Simulation summary

formula  symmetry  case  theory  remark  result
alpha-quartz SiO2  -  Os replacing Si, charge +1, spin 1/2, about C2 symmetry, nucleus: O with 1 Si at 1.67 Å and 1 Os at 1.80 Å, 1.8 Å from the atom with the most spin, mean of 2 alike  r2SCAN on HSE06 geometries  in a test radical the isotropic part was over 25% off the all-electron value  isotropic ¹⁷O hyperfine constant A_iso -10.4 MHz; ¹⁷O anisotropic HFCC A_aniso (A∥ = A_iso + 2A_aniso) -14.1 MHz
alpha-Al2O3  R-3c  pair made of H at an interstitial site and Cl replacing O, charge +1, spin 1/2, about C1 symmetry, nucleus: O with 4 Al at 1.84 to 1.98 Å and 1 H at 2.01 Å, 2.01 Å from the atom with the most spin  HSE06 hybrid DFT  this charge is never the stable one  isotropic ¹⁷O hyperfine constant A_iso -35.4 MHz; ¹⁷O anisotropic HFCC A_aniso (A∥ = A_iso + 2A_aniso) -9.15 MHz; e²qQ/h for ¹⁷O 2.09 MHz; quadrupole asymmetry parameter 0.50; atomic spin population (Voronoi partitioning) 0.049 electrons; l = 0 projected spin population in the atom's PAW sphere 0.004 electrons